At the DFT-PBEsol level, GaAlP2 (space group R3m) shows a transverse speed of sound in a polycrystal of 3.890 km/s and an elastic Debye temperature of 471.9 K.